DFT results

Compound, Space group, System, Functional, Remark, Result
SrCuO2, Cmcm, -, WC, -, volume per atom 14.0 A^3/atom
AlIn2BAs4, Amm2, under 4 GPa, vdW-DF3-opt1, -, softest optical mode frequency at q = 0 (negative if unstable) 37.53 cm-1
Sc2SbBi, P63/mmc, at 1.5 GPa, DFT-HSE06, without LO-TO splitting, maximum zone-center phonon frequency (no LO-TO splitting) 266 cm-1
Li2LaYSe4, P2/m, -, DFT-r2SCAN, doubtful, electron effective mass 0.49 m_0
Zr2SeS, Imma, -, DFT-r2SCAN, without LO-TO splitting, maximum zone-center phonon frequency (no LO-TO splitting) 289 cm-1
Cs3RbPd2Te4, C2, -, rev-vdW-DF2, -, volume per atom 38.3 A^3/atom
Au2Cs3Cl, Immm, -, DD-r2SCANH, -, calculated lowest direct bandgap 4.301 eV
Al2Ru, Fddd, -, DFT-HSE06, -, calculated lowest direct bandgap 1.761 eV
SnNbS2Se2, P-6m2, under 0.5 GPa, r2SCAN+D3(BJ), -, volume per atom 21.8 A^3/atom
Li2CdSnSe2Te2, C2, -, TPSS, -, calculated lowest direct bandgap 1.107 eV
YLa2Mg, P4mm, (001)-plane biaxial strain: -1.6%, DFT-HSE06, -, calculated energy band gap 0.00 eV
BeMgGe2P4, I-4, -, PET-OMAD-S (machine-learned potential), -, formation energy from the elements -0.24 eV atom⁻¹